First-principles data

Sn at the Rh/TiN coincidence phase boundary with (111) planes facing each other and Ti-terminated TiN, ground-state solute site, one solute per 1.00 nm² of interface, lattice-matched at 16:13 surface cells with a 13.9° twist, TiN strained by -0.4% and -0.4% by r2SCAN (remark: an idealized interface, with no sites tried inside the TiN) -> closest Sn-Rh separation at the solute atom 2.71 Å, Sn solute charge from Bader analysis 0.81 e, m_Hirshfeld of the Sn solute 0.00 Bohr magnetons, V_Vor(Sn solute) 14.9 Å3